{"compound": "Sm2MnGa6 intermetallic", "space_group": "Fm-3m, No. 225", "method": "r2SCAN", "minimum manganese–gallium bond distance d_min [Å]": 2.50, "minimum samarium–gallium bond distance d_min [Å]": 3.13}
{"compound": "Ba3Bi2O6 (barium bismuth oxide)", "space_group": "I4/mmm, No. 139", "method": "r2SCAN", "average QTAIM charge of Ba [e]": 1.56, "average QTAIM charge of Bi [e]": 1.74, "average QTAIM charge of O [e]": -1.36}
{"compound": "HgGa2Te3S", "space_group": "P1, No. 1", "method": "r²SCAN+rVV10", "average QTAIM charge of Hg [e]": 0.24, "average QTAIM charge of Ga [e]": 0.84, "average QTAIM charge of Te [e]": -0.37, "average QTAIM charge of S [e]": -0.83}
{"compound": "AgClF", "space_group": "C2/c, No. 15", "method": "r²SCAN shifted to the HSE06 gap", "long-wavelength index of refraction": 3.48, "high-frequency dielectric constant": 12.1, "double refraction at long wavelengths": 1.607, "birefringence at 589 nm": 0.817, "absorption threshold for vertical transitions at α = 1 μm⁻¹ [eV]": 1.67, "theoretical onset–gap separation (E_onset − E_gap) [eV]": 0.02}
{"compound": "Rb3Ac2BiS6 (rubidium actinium bismuth sulfide)", "space_group": "C2/m, No. 12", "method": "r²SCAN+rVV10", "Vzz at the Bi nucleus [×10²¹ V/m²]": -4.01, "asymmetry parameter of the electric field gradient at Bi": 0.03, "size of the Bi NMR quadrupolar coupling CQ [MHz]": 40.9, "highest NQR transition frequency for Bi [MHz]": 6.82, "Vzz at the Ac nucleus [×10²¹ V/m²]": 16.1, "asymmetry parameter of the electric field gradient at Ac": 0.01}
{"compound": "C3H3Br2Cu2N3", "space_group": "P6_3mc, No. 186", "method": "r²SCAN+rVV10", "average QTAIM charge of Cu [e]": 0.65, "average QTAIM charge of C [e]": 1.16, "average QTAIM charge of N [e]": -1.32, "average QTAIM charge of H [e]": 0.14, "average QTAIM charge of Br [e]": -0.60}
{"compound": "KSrScCl6 (potassium strontium scandium chloride)", "space_group": "P-31c, No. 163", "method": "r²SCAN+rVV10 shifted to the HSE06 gap", "absorption threshold for vertical transitions at α = 1 μm⁻¹ [eV]": 5.80, "theoretical onset–gap separation (E_onset − E_gap) [eV]": 0.04, "absorption threshold for vertical transitions at α = 10 μm⁻¹ [eV]": 5.82, "direct absorption coefficient at 589 nm [per μm]": 0.00, "photovoltaic efficiency limit of a 0.5 μm film from direct optical transitions [%]": 0.0}
{"compound": "MgPd9Al2 intermetallic", "space_group": "P4/mmm, No. 123", "method": "r2SCAN", "average QTAIM atomic volume of Mg [Å3]": 5.4, "average QTAIM atomic volume of Pd [Å3]": 17.5, "average QTAIM atomic volume of Al [Å3]": 7.1}
{"compound": "Pd4In intermetallic", "space_group": "C2/m, No. 12", "method": "r2SCAN", "plasma energy [eV]": 4.69, "√⟨v_F²⟩ [×10⁵ m/s]": 6.34, "ρλ [×10⁻¹⁶ Ω m²]": 15.2, "ωp,min [eV]": 4.07, "largest principal plasma frequency [eV]": 5.39, "ρ × λ (best axis) [×10⁻¹⁶ Ω m²]": 11.7}
{"compound": "Tl2ZnSnSe4 (thallium zinc tin selenide)", "space_group": "I-42m, No. 121", "method": "r²SCAN+rVV10", "electron effective mass m* [m_e]": 0.43}
{"compound": "La3PSe2", "space_group": "Immm", "method": "r²SCAN+rVV10", "small-sphere absorption in water over the 400–700 nm range [μm²/μm³]": 11, "small-sphere absorption in water over the 700–1350 nm range [μm²/μm³]": 29}
{"compound": "Sc2Sn intermetallic", "space_group": "Cmcm, No. 63", "method": "r2SCAN", "density of states at the Fermi level with spin-orbit coupling [per eV per atom]": 0.68}